Computed values

KGaO2 (Ima2) was studied in r²SCAN, where its electronic permittivity equals 2.93, its lowest optical vibration at Γ equals -106 cm⁻¹ and its highest vibration at Γ, with the longitudinal shift equals 838 cm⁻¹. Ba2LaNbO6 (C2/m) was studied in r²SCAN, where its electronic permittivity equals 4.49, its lowest optical vibration at Γ equals 64 cm⁻¹, its highest vibration at Γ, with the longitudinal shift equals 763 cm⁻¹ and its mean frequency of the polar vibrations equals 118 cm⁻¹. Within r²SCAN, BeBr6Mg2 (P-31m) is found to have an electronic permittivity of 3.43. H4O8Ti3 (C2) was studied in r²SCAN, where its electronic permittivity equals 5.13, its lowest optical vibration equals 80 cm⁻¹, its highest vibration at Γ, with the longitudinal shift equals 3583 cm⁻¹, its largest principal refractive index equals 2.40 and its largest principal Born charge of Ti equals 7.39 e. CsNbMoO6 (P41) was studied in r²SCAN, where its electronic permittivity equals 4.63, its lowest optical vibration at Γ equals 32 cm⁻¹, its highest vibration at Γ, with the longitudinal shift equals 929 cm⁻¹ and its mean frequency of the polar vibrations equals 50 cm⁻¹. As2BaCdSn (Cmc21) was studied in r²SCAN, where its electronic permittivity equals 11.39. In the lab, Ga2S3 (γ, F-43m) shows an electronic permittivity of 5.8 (298 K, infrared reflectivity). Ga2S3 (R3m) was studied in r²SCAN, where its electronic permittivity equals 6.29. Within r²SCAN, B2BeSe4 (I-4) is found to have an electronic permittivity of 7.04, a lowest optical vibration at Γ of 140 cm⁻¹, a highest vibration at Γ, with the longitudinal shift of 645 cm⁻¹ and a polar coupling factor 1/ε∞ − 1/ε0 of 0.0213. Within r²SCAN, O4PTl3 (P63) is found to have an electronic permittivity of 4.27, a lowest optical vibration at Γ of 33 cm⁻¹, a highest vibration at Γ, with the longitudinal shift of 1026 cm⁻¹ and a mean frequency of the polar vibrations of 62 cm⁻¹. Within r²SCAN, BaMg2O8P2 (P21/c) is found to have an electronic permittivity of 2.40, a lowest optical vibration at Γ of 49 cm⁻¹ and a highest vibration at Γ, with the longitudinal shift of 1164 cm⁻¹. Within r²SCAN, BaH6IrK (F-43m) is found to have an electronic permittivity of 3.33, a lowest optical vibration at Γ of 104 cm⁻¹ and a highest vibration at Γ, with the longitudinal shift of 2022 cm⁻¹. Within r²SCAN, Cs2S2Te (Cmc21) is found to have an electronic permittivity of 4.73. Within r²SCAN, K3Ta(O2)4 (I-42m) is found to have an electronic permittivity of 2.60, a lowest optical vibration at Γ of 43 cm⁻¹, a highest vibration at Γ, with the longitudinal shift of 901 cm⁻¹ and a mean frequency of the polar vibrations of 54 cm⁻¹. Bi2CdTe4 (R-3m) was studied in r²SCAN, where its electronic permittivity equals 20.15. Within DFT-LDA, Na5LuW4O16 (C2/m) is found to have an electronic permittivity of 3.11, a lowest optical vibration at Γ of 51 cm⁻¹ and a highest vibration at Γ, with the longitudinal shift of 998 cm⁻¹. BeF5RbSr (P3m1) was studied in r²SCAN, where its electronic permittivity equals 2.11, its lowest optical vibration at Γ equals 70 cm⁻¹, its highest vibration at Γ, with the longitudinal shift equals 962 cm⁻¹ and its mean frequency of the polar vibrations equals 106 cm⁻¹. AlBrSe (Pmn21) was studied in r²SCAN, where its electronic permittivity equals 4.01. Within r²SCAN, K2CuP (Cmcm) is found to have an electronic permittivity of 5.79. Be2F5Li (C2/c) was studied in r²SCAN, where its electronic permittivity equals 1.78. Within r²SCAN, Ca3O12Sc2Ti3 (Ia-3d) is found to have an electronic permittivity of 3.93, a lowest optical vibration at Γ of 107 cm⁻¹, a highest vibration at Γ, with the longitudinal shift of 851 cm⁻¹ and a mean frequency of the polar vibrations of 235 cm⁻¹. In experiments on PbS (Fm-3m), the electronic permittivity is 17.2 (298 K). PbS (Cmcm) was studied in r²SCAN, where its electronic permittivity equals 11.38, its lowest optical vibration at Γ equals -29 cm⁻¹ and its highest vibration at Γ, with the longitudinal shift equals 269 cm⁻¹. Within r²SCAN, Hf3O9Ra2Sr (P63/mmc) is found to have an electronic permittivity of 4.12, a lowest optical vibration at Γ of -103 cm⁻¹ and a highest vibration at Γ, with the longitudinal shift of 825 cm⁻¹. Within r²SCAN, HgLi2Se4Sn (I-42m) is found to have an electronic permittivity of 6.42, a lowest optical vibration of 40 cm⁻¹, a highest vibration at Γ, with the longitudinal shift of 364 cm⁻¹, a largest principal refractive index of 2.60 and a mean Born charge of Sn of 2.98 e. AsLiSr (Pnma) was studied in r²SCAN, where its electronic permittivity equals 7.64. Cu2HgSiSe4 (Pmn21) was studied in r²SCAN, where its electronic permittivity equals 10.51, its lowest optical vibration at Γ equals 28 cm⁻¹ and its highest vibration at Γ, with the longitudinal shift equals 417 cm⁻¹. KScTe2 (R-3m) was studied in r²SCAN, where its electronic permittivity equals 7.02, its lowest optical vibration at Γ equals 93 cm⁻¹, its highest vibration at Γ, with the longitudinal shift equals 248 cm⁻¹, its lowest polar vibration equals 97 cm⁻¹ and its static birefringence equals 1.33. Within r²SCAN, LaO4ScSr (Cmcm) is found to have an electronic permittivity of 4.51, a lowest optical vibration at Γ of -187 cm⁻¹ and a highest vibration at Γ, with the longitudinal shift of 734 cm⁻¹. Within r²SCAN, orthorhombic AgCNS is found to have an electronic permittivity of 3.68, a lowest optical vibration at Γ of 13 cm⁻¹ and a highest vibration at Γ, with the longitudinal shift of 2179 cm⁻¹. Within GGA-PBEsol, La2N3OTa (I4mm) is found to have an electronic permittivity of 10.13, a lowest optical vibration at Γ of 49 cm⁻¹, a highest vibration at Γ, with the longitudinal shift of 763 cm⁻¹, a largest principal Born charge of Ta of 9.76 e and a largest principal refractive index of 3.35. GePtS (P213) was studied in r²SCAN, where its electronic permittivity equals 16.75, its lowest optical vibration at Γ equals 111 cm⁻¹, its highest vibration at Γ, with the longitudinal shift equals 355 cm⁻¹ and its polar coupling factor 1/ε∞ − 1/ε0 equals 0.0142. Within r²SCAN, Nd2Ti2O5Se2 (Cmmm) is found to have an electronic permittivity of 5.79, a lowest optical vibration of 30 cm⁻¹, a highest vibration at Γ, with the longitudinal shift of 1020 cm⁻¹, a largest principal refractive index of 2.49 and a largest principal Born charge of Ti of 6.38 e. Within r²SCAN, LiMgN (P4/nmm) is found to have an electronic permittivity of 5.08, a lowest optical vibration at Γ of 230 cm⁻¹, a highest vibration at Γ, with the longitudinal shift of 682 cm⁻¹, a lowest polar vibration of 230 cm⁻¹ and a static birefringence of 1.13.